Calculated properties

monoclinic HfO2 [P21/c], Cr on Hf's site, net spin 2 μB at charge 0 and 3 μB at charge -1 by HISS (remark: the host also self-traps holes; such barriers missed their lab check, and real ones can be far lower) => classical hole trapping barrier from configuration-coordinate potential energy curves, defect charge -1 before capture 0.07 eV, Marcus barrier for valence-band hole capture by the -1 charge state 0.03 eV
β-silicon nitride, Nb dopant on a Si site (NbSi), μ_tot(q = 0) = 1 μB, μ_tot(q = -1) = 2 μB by r2SCAN (remark: from an extrapolated curve; such barriers missed their lab check, and real ones can be far lower) => classical thermal barrier for electron capture from the 1D configuration-coordinate model, starting charge state 0 0.27 eV, classical hole trapping barrier from configuration-coordinate potential energy curves, defect charge -1 before capture 2.27 eV
4H-silicon carbide [P6_3mc], Mo dopant on a Si site (MoSi), at the k site of Si, total magnetic moment 0 μ_B for q = +2 and 1 μ_B for q = +1 by DD-r2SCAN (remark: such barriers missed their lab check, and real ones can be far lower) => classical hole trapping barrier from configuration-coordinate potential energy curves, defect charge +1 before capture 0.07 eV, Marcus barrier for valence-band hole capture by the +1 charge state 0.07 eV
diamond cubic silicon, Au at a substitutional site neighboring Al at a substitutional site (AuSi–AlSi), μ_tot(q = -1) = 1 μB, μ_tot(q = -2) = 0 μB by HISS (remark: such barriers missed their lab check, and real ones can be far lower) => classical thermal barrier for electron capture from the 1D configuration-coordinate model, starting charge state -1 0.01 eV, nonradiative electron capture barrier in the Marcus approximation, charge state -1 before capture 0.01 eV, Marcus barrier for valence-band hole capture by the -2 charge state 1.73 eV
InGaZnO4 [P2/m], vanadium (V, which isn't a vacancy) on Ga's site, with its cations ordered, net spin 0 μB at charge +2 and 1 μB at charge +1 by DD-r2SCAN (remark: such barriers missed their lab check, and real ones can be far lower) => classical thermal barrier for electron capture from the 1D configuration-coordinate model, starting charge state +2 0.17 eV, nonradiative electron capture barrier in the Marcus approximation, charge state +2 before capture 0.21 eV, classical hole trapping barrier from configuration-coordinate potential energy curves, defect charge +1 before capture 0.11 eV, Marcus barrier for valence-band hole capture by the +1 charge state 0.07 eV
alpha-quartz silica, Ir dopant on a Si site (IrSi), μ_tot(q = -1) = 2 μB, μ_tot(q = -2) = 1 μB by DD-r2SCAN (remark: from an extrapolated curve; such barriers missed their lab check, and real ones can be far lower) => classical thermal barrier for electron capture from the 1D configuration-coordinate model, starting charge state -1 0.25 eV
α-aluminum oxide, Rh dopant on an Al site (RhAl), μ_tot(q = 0) = 0 μB, μ_tot(q = -1) = 1 μB by DD-r2SCAN (remark: from an extrapolated curve; such barriers missed their lab check, and real ones can be far lower) => classical thermal barrier for electron capture from the 1D configuration-coordinate model, starting charge state 0 0.94 eV
hexagonal gallium nitride, Re dopant on a Ga site (ReGa), μ_tot(q = +1) = 1 μB, μ_tot(q = 0) = 0 μB by r2SCAN (remark: one charge would lose its carrier to a band; from an extrapolated curve; such barriers missed their lab check, and real ones can be far lower) => classical hole trapping barrier from configuration-coordinate potential energy curves, defect charge 0 before capture 2.13 eV